crystal; symmetry; theory; calculated bandgap [eV]
VCa2N3; C2/c; HSE06 hybrid DFT; 2.75